Calculated properties

fluorinated β-Ga$_2$O$_3$(010), 2.9/nm² terminal F and 8.7/nm² bridging F, surface Ga atom (bonded to 3 F and 3 O; 1.5 Å below the adsorbate-free surface's top heavy atom) beside reacted SiMe3Cl (split into C3H9Si (on F) and Cl (on Ga)), 0.73 nm⁻² coverage | r2SCAN+rVV10 (remark: the surface is metastable, as it has a lower form; other products may be lower) | shortest bond length Ga-F: 1.78 Å | longest bond length Ga-F: 2.05 Å | shortest bond length Ga-O: 1.88 Å | longest bond length Ga-O: 2.09 Å